DFT results

PBEsol predicts that Cd<sub>2</sub>HgSTe<sub>2</sub> (space group C2, monoclinic) (remark: doubtful: the gap is so narrow that the bands may be inverted) has a directional harmonic mean hole mass ⟨1/m<sub>h</sub>*⟩⁻¹ of 0.414 m₀.